Calculated properties

| Formula | Symmetry | Case | Functional | Remark | Result |
|---|---|---|---|---|---|
| aqueous cleavage of the Si-C bond of Si(OH)2F-CH2SiH3 (a cluster model of SiC or SiCO) by water (helped by ethylenediamine) | - | 3 added explicit waters, c(etchant) = 1 mol/L, along the associative path | r2SCAN-D4/SMD//B3LYP-D4 | this method missed its lab check; the change with temperature is unreliable | log10 of the reaction rate per bond in 1/s from the Eyring equation at 80 °C with 1 M etchant -4.5 |
| anatase TiO2 supercell of 16 formula units with 1 La and 1 V substituting for Ti | - | lowest-energy configuration found, relaxed to zero stress, space group P1, parent anatase axes with a ≤ b, single domain at 0 K and constant strain | PBEsol | the same calculation in r2SCAN+rVV10 missed its lab check; the cell is polar, so this may be a frozen ferroelectric's response | orientationally averaged static dielectric constant 45.0; static εr (E ∥ a) 55.4; static relative permittivity along the b axis 47.2; static permittivity parallel to the c axis 32.6 |
| amorphous 4:2:3 indium-gallium-zinc oxide | - | Zn atom (bonded to 3 O; to 4 O without the defect; 1.94 Å from the defect) at an O vacancy holding one H (charge -1; as H on metal; the missing O was bonded to 1 In, 1 Ga and 2 Zn; nearest metals Ga at 1.7 Å, Zn at 1.9 Å, Zn at 1.9 Å, In at 2.6 Å and Ga at 3.2 Å) | r²SCAN | not checked against measurements; a learned potential made the glass; metals trap two of the electrons, and in HSE06 such forms are almost never as stable as charge +1; without the cell's charged background, about 0.2 eV higher per unit of positive charge; with the core hole its sign may differ | initial-state Zn 1s core-level shift (CLS) from the mean Zn binding energy in the defect-free film 0.82 eV; initial-state contribution to the Zn 1s binding energy shift, referenced to the same atom with no defect present 0.74 eV |
| gaseous YCl2(OtBu)⁻ | - | doublet, anion of: (tert-butoxo)dichloroyttrium | ωB97X-D3(BJ) | - | Y(center)–Cl(ligand) distance 2.528 Å; Y-O internuclear distance 2.023 Å; Cl–Y–Cl angle 112 deg; smallest ∠(Cl–Y–O) 109 deg; largest ∠Cl–Y–O 110 deg |
| normal As–As bond in the vicinity of the In0.5Ga0.5As(001)/Al2O3 interface (In0.5Ga0.5As with As termination) | - | 1.2 Å into the In0.5Ga0.5As from interface 1, the upper As-terminated (001) face of In0.5Ga0.5As against Al2O3, total charge 0, reaction: among the atoms of As-As + NH3, a step that breaks As-Al, O-Al and N-H and forms As-H | r2SCAN+rVV10 | one path at one site in one model; the products have a lower arrangement; not checked against measurements | relative energy of the final state (zero: separated neutral site and NH3 gas molecule) -0.27 eV |
| gaseous GeH3(SMe) | - | name: (methanethiolato)germane | binary-encounter-Bethe (BEB) theory on G0W0 levels//ωB97X-D3(BJ) | not checked against measurements | total cross section for ionization by electron impact at 10 eV 0.173 Å²; total cross section for ionization by electron impact at 12 eV 0.756 Å²; total cross section for ionization by electron impact at 15 eV 2.40 Å²; total cross section for ionization by electron impact at 20 eV 5.41 Å²; total cross section for ionization by electron impact at 30 eV 9.34 Å²; total cross section for ionization by electron impact at 50 eV 11.9 Å² |
| bilayer of H-MoSeTe (Te-Mo-Se from the bottom) on H-MoSeTe (Se-Mo-Te from the bottom) sliding from AbA BaB to AbA CbC stacking | - | site order: bottom to top, uppercase = anion | optB86b-vdW | not checked against measurements | lattice constant set equal to that of the freestanding monolayer 3.405 Å |
| thermal ALD of ZrAl3 on Al-terminated D023-ZrAl3(110) from ZrBr4, then AlH3(N(CH3)3) | - | doses: 10 Pa for 2 s then 100 Pa for 10 s, with 5 s purges | a mean-field microkinetic model on RPBE//rev-vdW-DF2 (worse than guessing on published processes) | this model missed its lab check; some by-products' volatility is assumed; the cycles deposit an excess of the co-reactant's metal, off the film's composition; the co-reactant alone keeps depositing its own metal | net Al deposition per ALD cycle at 200 °C 50000 atoms/nm²; net Zr deposition per ALD cycle at 200 °C 0.48 atoms/nm² |
| rhombohedral LaAlO3 | - | complex of a silicon dopant on an aluminum site and a strontium dopant on a lanthanum site (Si_{Al}–Sr_{La}), charge 0, atom: Si with 6 O at 1.80 to 1.83 Å, part of the defect | r2SCAN ΔSCF | such values missed their lab check; the frozen core may make Si's shifts 10 to 20% too large | Si 2p core-level binding energy shift relative to substitutional Si on the Al site in charge state +1 -0.11 eV; Si 2p initial-state CLS vs. Si_Al (q = +1) -0.12 eV; final-state contribution to the Si 2p core-level shift relative to Si on the Al site in charge state +1 0.01 eV |
| pair of oxygen atoms replacing neighboring tellurium atoms on opposite faces of a free-standing 2H-phase MoTe2 monolayer | - | - | dielectric-dependent range-separated hybrid r2SCAN | such values missed their lab check | acceptor ionization energy (0/-1) 1.65 eV; (0/-1) acceptor level below the conduction band 0.26 eV; Fermi-level position of the 0/-1 charge-state transition, with the vacuum level as zero -3.75 eV |
| α-Al2O3 | R-3c | complex of a carbon dopant on an aluminum site and a magnesium dopant on an aluminum site (C_{Al}–Mg_{Al}), charge state +3, total spin 3/2, approximate point group C1 | HSE06 | the ground state is unsure | sum of Al atomic spin populations -0.06 electrons; sum of C atomic spin populations 0.00 electrons; sum of Mg atomic spin populations 0.00 electrons; sum of O atomic spin populations 3.06 electrons |
| gaseous Ti(OMe)3(OSiMe3) | - | name: trimethoxo(trimethylsiloxo)titanium | binary-encounter-Bethe (BEB) theory on Hartree-Fock orbitals with an ωB97M-V threshold | not checked against measurements | total electron ionization (EI) cross-section maximum 28.7 Å²; electron ionization (EI) cross-section peak energy 82 eV |